free-standing (100) slab of polar orthorhombic (Pca21) HfO$_{2}$ with 6 cation layers, polar axis ∥ c, 1 O_ads (peroxide)/25 Å² on each face; r2SCAN+rVV10 (remark: not checked against measurements); surface stress along the 5.01 Å cell edge (tensile positive): 1.20 N/m; surface stress τ transverse to the 5.01 Å unit-cell edge (τ > 0 tensile): 1.13 N/m; surface shear stress magnitude along the 5.01 Å cell vector: 5.46 N/m